Simulation summary

Q: What does r2SCAN+rVV10 give for Ba$_2$ZnSbP in P2$_1$/m?
A: The rms displacement along one axis at 298 K (Ba) is 0.117 Å, the rms displacement along one axis at 298 K (Zn) is 0.118 Å, the rms displacement along one axis at 298 K (Sb) is 0.113 Å and the rms displacement along one axis at 298 K (P) is 0.111 Å.